Ga4Al2P3As3 (No. 156) by r2SCAN+D3(BJ) (remark: doubtful: it includes the strain energy of another functional's geometry) => enthalpy of formation -0.52 eV/atom